## bare Mo(110), surface Mo atom (bonded to 10 Mo, and to Cl and Ta of the adsorbate; level with the adsorbate-free surface's top heavy atom; one of 2 alike) beside intact adsorbed TaCl5, coverage 0.89 per nm²
PBEsol ΔSCF on r2SCAN+rVV10 geometries results
remark: its lab check passed, but had no case like this; at best metastable, as a reacted form is lower
core-level Mo 3d5/2 binding energy (from the Fermi level, calibrated to one measured line): 227.54 eV
core-level Mo 3d5/2 binding-energy shift (relative to the substrate's own line): -0.36 eV

## an extra Ba atom in fluorosilicate glass (SiOF) with 7% F, charge +2, Fermi level at mid-gap, mean over cells' lowest sites
PBEsol on r2SCAN geometries results
remark: not checked against measurements; the glass is a bond-switching model
solution energy (against bulk Ba): -2.45 eV
solution energy (against a free Ba atom): -4.57 eV

## amorphous In-Ga-Zn-O (In:Ga:Zn = 2:2:1), O atom (of a hydroxyl; neighbours In at 2.08 Å (which has 5 O), In at 2.26 Å (6 O), In at 2.59 Å (5 O); H at 0.986 Å; 0.99 Å from the defect) at interstitial H (charge -1; as a hydroxyl; nearest metals In at 2.6 Å, In at 2.6 Å, In at 2.7 Å, Ga at 2.8 Å and In at 2.8 Å)
HSE06 ΔSCF on r2SCAN geometries results
remark: a learned potential made the glass; it may ionize in a larger cell; metals trap two of the electrons, and in HSE06 such forms are almost never as stable as charge +1; without the cell's charged background, about 0.2 eV higher per unit of positive charge
core-level O 1s binding-energy shift (relative to its element's mean in the defect-free film): 0.93 eV

## clean (0001) facet of Ru, reaction Ru(EtCp)(NC4H4) → Ru(EtCp)* + NC4H4* (Ru(EtCp)(NC4H4) = (ethylcyclopentadienyl)(pyrrolyl)ruthenium) at a full inhibitor layer of acetylacetone (enol) (bound by Hacac → C5H7O2* + ½ H2; 2.5 per nm²), 1.57 nm² surface unit cell, gas-phase pressure of 10 Pa
transition-state theory on r2SCAN+rVV10 results
remark: not checked against measurements; an unconfirmed saddle; the inhibitors move aside, over an unknown barrier; the product can fall back, so it assumes a further step that takes 1 s; the top may be a constrained point on the way into the layer; with estimated vibrations
log10 of the net rate per site in s⁻¹, ignoring competing reactions (150 °C): -23.6
log10 of the net rate per site in s⁻¹, ignoring competing reactions (250 °C): -21.7
log10 of the net rate per site in s⁻¹, ignoring competing reactions (350 °C): -20.3

## 4-atom molybdenum cluster supported on fluorinated α-Al₂O₃(0001) at a bridging fluorine coverage of 15.3 nm⁻², unreacted adsorbed state
HSE06+D3(BJ)//r2SCAN+rVV10 results
remark: the same calculation in r2SCAN+rVV10 missed its lab check; the flat form isn't level
energy of the heaped or upright form less the flat-lying form: 0.20 eV

## reaction Zr(N(CH3)2)(Cp)* → Zr(Cp)* + N(CH3)2* on Si-terminated ZrSi2(021) (axes c < a < b)
RPBE//rev-vdW-DF2 results
remark: the top lies below the separated reactants or products
activation barrier from the adsorbed reactant: -0.03 eV

## wurtzite BeO, P_{O}, defects of charge -1 at 1×10²⁰ cm⁻³, no scattering by free electrons or holes, mean over crystal directions
r2SCAN + T-matrix and Boltzmann transport results
remark: this method missed its lab check on dopants that give free carriers; the change in the bonds probably reaches beyond the atoms calculated
lattice thermal conductivity at 300 K (with only the defect's mass change): 257 W/(m K)

## a-SiO₂ slab with 4.1 surface OH per nm², (cyclopentadienyl)tris(dimethylamido)hafnium adsorbed on a full inhibitor layer of pivalic acid (bound by tBuCOOH + OH* → C5H9O2* + H2O; 2.8 per nm²), 1.45 nm² supercell
transition-state theory on optB88-vdW//r2SCAN+rVV10 results
remark: not checked against measurements; one patch of a glass that a learned potential made; the slab has a lower form; with estimated vibrations
Arrhenius activation energy of molecular desorption (250 °C): 1.16 eV
log10 of the rate constant of molecular desorption in s⁻¹ (150 °C): 5.2
log10 of the rate constant of molecular desorption in s⁻¹ (250 °C): 7.9
log10 of the rate constant of molecular desorption in s⁻¹ (350 °C): 9.7

## gaseous Sb(SH)⁺, doublet, cation of: (sulfanyl)antimony
ωB97X-D3(BJ) results
Hirshfeld charge on the Sb atom: 0.77 e
Hirshfeld charge on the sulfanyl ligand: 0.23 e
Hirshfeld spin population on the Sb atom: 0.94
Hirshfeld spin population on the sulfanyl ligand: 0.06

## bare TiN(100), reaction [CHO2]* + Ru(EtCp)2 → EtCp* + [CHO2]Ru(EtCp)* (Ru(EtCp)2 = bis(ethylcyclopentadienyl)ruthenium) at a full inhibitor layer of HCOOH (bound by HCOOH → CHO2* + ½ H2; 5.6 per nm²), 1.78 nm² cell
rev-vdW-DF2//r2SCAN+rVV10 results
remark: not checked against measurements; from a constrained structure, not a true saddle
transition-state energy (relative to the separated reactants): 3.25 eV
activation barrier (from the adsorbed state): 3.96 eV

## InGaZnO₄ in a low-density amorphous state at 5.24 g/cm³, Ga atom (bonded to 4 O at 1.79 to 1.90 Å) (the higher in coupling of 2 such), defect-free, melt-quenched sample 3
r2SCAN results
remark: such values missed their lab check; a learned potential made the glass
quadrupole coupling C_Q of ⁷¹Ga: 15.0 MHz
field-gradient asymmetry η: 0.44

## monoclinic HfO2 (P21/c), C on O's site next to N on O's site, charge +1, on the O site with 3 Hf at 2.04 to 2.14 Å, atom: C with 1 N at 1.30 Å and 4 Hf at 2.31 to 2.84 Å, part of the defect
r2SCAN results
Bader charge of C (ground state): -0.15 e

## amorphous In-Ga-Zn-O (In:Ga:Zn = 2:3:1), O atom (bonded to 3 In and 1 Zn; 2.65 Å from the defect) at an O vacancy holding one H (charge -1; as H on metal; the missing O was bonded to 2 In, 1 Ga and 1 Zn; nearest metals In at 1.5 Å, In at 1.8 Å, In at 2.6 Å, In at 2.8 Å and Ga at 3.4 Å)
r2SCAN results
remark: such values missed their lab check; a learned potential made the glass; metals trap two of the electrons, and in HSE06 such forms are almost never as stable as charge +1
quadrupole coupling C_Q of ¹⁷O: -3.24 MHz
field-gradient asymmetry η: 0.71

## clean (111) facet of Cu, reaction [CHO2]* + HfCp(NMe2)3 → NMe2* + [CHO2]Hf(C5H5)(NMe2)2* (HfCp(NMe2)3 = (cyclopentadienyl)tris(dimethylamido)hafnium) at a full inhibitor layer of HCOOH (bound by HCOOH → CHO2* + ½ H2; 6.7 per nm²), less one molecule per cell,, 1.48 nm² surface unit cell, gas-phase pressure of 10 Pa
transition-state theory on optB88-vdW//r2SCAN+rVV10 results
remark: not checked against measurements; an unconfirmed saddle; the product can fall back, so it assumes a further step that takes 1 s; with estimated vibrations
log10 of the net rate per site in s⁻¹, ignoring competing reactions (150 °C): 2.6
log10 of the net rate per site in s⁻¹, ignoring competing reactions (250 °C): -0.8
log10 of the net rate per site in s⁻¹, ignoring competing reactions (350 °C): -3.1

## H-terminated Si(100)-(2×1) (one H per dimer atom), band of the twist of CH2 bonded to two C (mixed with the twist of CH2 bonded to C and Si; one mode per cell) at the reacting site after the step Si-H* + Si(nPr)Cl3 → Si-Si(nPr)Cl2* + HCl, cell area 1.2 nm²
r2SCAN+rVV10 results
remark: the product may have lower forms
share of the named motion in the band: 64 %

## 2H-WSe₂, Ptᵢ
r2SCAN+rVV10 with HSE06 band edges results
remark: a lower state may be missing; a further charge may be stable
only stable charge: 0.00 e

## tetragonal polymorph of HfO₂ (P42/nmc) with 3.12% of its cation sites taken by Gd and 3.12% by Ta, fully relaxed Hf₃₀GdTaO₆₄ supercell, one special quasi-random structure
r2SCAN results
remark: not checked against measurements; the tetragonal cell is distorted, and is tetragonal only on average; the cell is held, and may deform if free
mean optical permittivity: 4.73

## adsorbate-free Si(001)-2×1 with one As atom on the nearest crystallographically similar top site not bonded to the site, reaction PH3(g) → PH2* + H* (dissociative adsorption) at the two atoms of one dimer (bare Si and bare Si), 2.36 nm² surface cell
transition-state theory on HSE06-D3(BJ)//r2SCAN+rVV10 results
remark: r2SCAN+rVV10 missed its lab check on barriers
log10 of the rate of crossing the barrier in s⁻¹ (from the gas at 1 Torr, per free site, 1000 °C): 4.7

## dissociative electron attachment to gas-phase BF₂Br yielding BFBr⁻ + F
B2GP-PLYP-D3(BJ)//ωB97X-D3(BJ) results
remark: not checked against measurements
thermochemical threshold energy at 0 K: 5.57 eV

## the third transition state in the aqueous cleavage of the Si-Ge bond of SiH2(OH)-Ge(SiH3)3 (a cluster model of SiGe) by HF2⁻, 3 further explicit waters, etchant at 1 mol/L, associative path; at this point: H transfer
B3LYP-D4/C-PCM results
Si-Ge distance (bond to the leaving group): 4.125 Å
magnitude of the imaginary frequency: 1430 cm-1

## P42/nmc ZrO₂ containing 6.25 cation% Si and non-compensating O vacancies on 1.56% of the O sublattice, fully relaxed Zr₃₀Si₂O₆₃ supercell, one special quasi-random structure
LDA results
remark: not checked against measurements
mean optical permittivity: 5.74

## Si-site P at the coincidence heterointerface of CoSi₂(111) (Si termination) with TaN(0001) (WC prototype, Ta termination), one solute atom per 0.86 nm², with TaN strained -2.2% and -2.2% to fit a 7:12 surface-cell match at 10.9° rotation
PBEsol results
remark: not checked against measurements; an idealized interface, with no sites tried inside the TaN
segregation energy from a substitutional site in bulk CoSi2 (negative if bound) (most stable site): -0.56 eV

## Cl on O's site in amorphous In-Zn oxide (In:Zn = 1:2), charge -1, as a chloride ion, with two electrons trapped near it, with Cl bonded to Zn at 2.38 Å, Zn at 2.54 Å
r2SCAN results
remark: a learned potential made the glass; in a larger cell the conduction band may take its electrons
highest harmonic wavenumber of the defect's atoms, with the host held: 210 cm-1
Bader charge of that Cl: -0.67 e

## TiSi (Pnma), C migration by the interstitial mechanism
r2SCAN results
remark: not checked against measurements; reaching this path from the most stable site may cost more
migration barrier for diffusion in three dimensions (without zero-point energy): 1.78 eV
migration barrier for diffusion in three dimensions (with zero-point energy): 1.76 eV